Mg2PdZn (P4/mmm, tetragonal) (+1% uniaxial strain along [001]) was studied in DFT (LDA) (remark: doubtful), where its mean Fermi velocity equals 9.452 10⁵ m/s.
B2 InTe was studied in DFT (LDA), where its mean Fermi velocity equals 8.106 10⁵ m/s.